* NbCuSi2 (P4/nmm): r²SCAN field gradient Vzz (Nb) -2.68 ×10²¹ V/m², field gradient's asymmetry (Nb) 0.00, quadrupole coupling size (Nb) 20.7 MHz, highest NQR line (Nb) 3.46 MHz, field gradient Vzz (Cu) 1.78 ×10²¹ V/m², field gradient's asymmetry (Cu) 0.00